{"compound": "diffusion of the substitutional Ti–Al-vacancy pair along the Σ3 (111)[1-10] STGB of CsCl-type RhAl", "method": "DFT-r2SCAN", "remark": "not checked against measurements", "migration barrier (along [1-10]) [eV]": 2.62, "migration barrier (along [11-2]) [eV]": 2.62, "migration barrier in the easiest direction minus the bulk's [eV]": -0.28, "migration barrier in the easiest direction minus the bulk's, plus the segregation energy [eV]": -1.31}
{"compound": "nickel monoaluminide (NiAl)", "space_group": "Pm-3m, cubic", "system": "vacancy-assisted scandium migration, replacing aluminum, with an aluminum-site vacancy as its partner", "method": "DFT-r2SCAN", "remark": "not checked against measurements; an upper bound; activation energies built on it missed their lab check", "migration barrier (in all three dimensions) [eV]": 2.24, "top of the highest hop in which the guest moves (above the lowest guest-vacancy pair) [eV]": 1.24}